First-principles data

* K2SiAs2 (space group Ibam): r2SCAN+rVV10 computed Kane energy of the transition across the least direct gap 0.37 eV
* La4Ge3S12 (space group R3c): r2SCAN+rVV10 computed Kane energy of the transition across the least direct gap 0.00 eV
* AgI3 (space group P-6m2), gap: HSE06, wavelength: 589, thickness: 500: r²SCAN computed Kane energy of the transition across the least direct gap 0.00 eV
* Al12Sr8O21Te2 (space group P1): r²SCAN computed Kane energy of the transition across the least direct gap 0.18 eV
* NaAsTe2 (space group R-3m): r2SCAN+rVV10 computed Kane energy of the transition across the least direct gap 2.85 eV
* InCdCl3 (space group Pnma): r2SCAN+rVV10 computed Kane energy of the transition across the least direct gap 2.41 eV
* beta-GaSe (space group P63/mmc): r²SCAN computed Kane energy of the transition across the least direct gap 2.98 eV, computed height of the onset of absorption above the band gap 0.79 eV
* B1 SrS: r²SCAN computed Kane energy of the transition across the least direct gap 3.90 eV
* InOF (space group Pmn21): r2SCAN+rVV10 computed Kane energy of the transition across the least direct gap 1.11 eV
* Rb2P3 (space group Fmmm): r2SCAN+rVV10 computed Kane energy of the transition across the least direct gap 0.04 eV, computed height of the onset of absorption above the band gap 0.47 eV
* monoclinic NaSbS2 (space group C2/c), gap: HSE06, wavelength: 589, thickness: 500: r2SCAN+rVV10 computed Kane energy of the transition across the least direct gap 0.00 eV
* MoKSbO6 (space group Ima2): r²SCAN computed Kane energy of the transition across the least direct gap 0.09 eV